{"compound": "O vacancy in the interfacial region of orthorhombic HfO2(100) on amorphous SiO2", "system": "1.8 Å into the orthorhombic HfO2 from interface 1, at a site bonded to 3 Hf", "method": "hybrid DFT (HSE06)", "remark": "one site in one model; shallow levels aren't counted; the defect moves or rebonds away from this site", "favored charge state at E_F = E_V of orthorhombic HfO2 [e]": 2, "stable charge state with the Fermi level at the CBM of orthorhombic HfO2 [e]": -2}